DFT results

crystalline InAlP<sub>2</sub> (P-4m2) with 3.4×10²⁰ cm⁻³ of Ge impurities at 3.12% Al-site occupancy, ordered alloy, neutral dopants in a periodic supercell, undoped r2SCAN lattice parameters, without SOC | TASK on r2SCAN geometries (remark: not checked against measurements) | calculated centroid of the majority-spin Ge s-derived in-gap level, measured from the valence band maximum 1.86 eV | calculated onset of the majority-spin Ge s-derived gap state above the VBM 1.66 eV | calculated top of the majority-spin Ge s impurity band in the band gap, measured from the valence band maximum 1.92 eV | occupancy of the majority-spin in-gap Ge s level 99 % | percentage of the majority-spin Ge s in-gap level residing on the Ge atom 30 %
InAlP2 (P-4m2) with Ge on 6.25% of the In sites (6.8×10²⁰ cm⁻³), ordered alloy, periodic array of neutral dopants, at the undoped r2SCAN lattice, no spin-orbit coupling | LAK on r2SCAN geometries (remark: not checked against measurements) | calculated centroid of the majority-spin Ge s-derived in-gap level, measured from the valence band maximum 1.84 eV | calculated onset of the majority-spin Ge s-derived gap state above the VBM 1.72 eV | calculated top of the majority-spin Ge s impurity band in the band gap, measured from the valence band maximum 1.90 eV | occupancy of the majority-spin in-gap Ge s level 100 % | percentage of the majority-spin Ge s in-gap level residing on the Ge atom 28 %
crystalline InAlP<sub>2</sub> (P-4m2) with 6.8×10²⁰ cm⁻³ of Ge impurities at 6.25% Al-site occupancy, ordered alloy, neutral dopants in a periodic supercell, undoped r2SCAN lattice parameters, without SOC | TASK on r2SCAN geometries (remark: not checked against measurements) | calculated centroid of the majority-spin Ge s-derived in-gap level, measured from the valence band maximum 1.85 eV | calculated onset of the majority-spin Ge s-derived gap state above the VBM 1.72 eV | calculated top of the majority-spin Ge s impurity band in the band gap, measured from the valence band maximum 1.94 eV | occupancy of the majority-spin in-gap Ge s level 100 % | percentage of the majority-spin Ge s in-gap level residing on the Ge atom 29 %